Crystal & Theory & Remark & Result \\
\hline
an O vacancy in amorphous InGaZnO4 of low density (5.53 g/cm³) & DD-PBE0 + transition-state theory with r2SCAN prefactors & a learned potential made the glass; not checked against measurements & standard deviation over samples of the activation energy of the defect's diffusivity (charge +2, 100 to 400 °C) 0.19 eV \\
H_i in a-In-Ga-O (In:Ga = 1:2) & HISS + transition-state theory with r2SCAN prefactors & a learned potential made the glass; the activation energy is too high, to judge by measurements & standard deviation over samples of the activation energy of the defect's diffusivity (charge +1, 100 to 400 °C) 0.24 eV \\
amorphous indium gallium zinc oxide (In:Ga:Zn = 1:2:1 in atomic ratio) with interstitial hydrogen & HSE06 + transition-state theory with r2SCAN prefactors & a learned potential made the glass; the activation energy is too high, to judge by measurements & standard deviation over samples of the activation energy of the defect's diffusivity (charge +1, 100 to 400 °C) 0.18 eV \\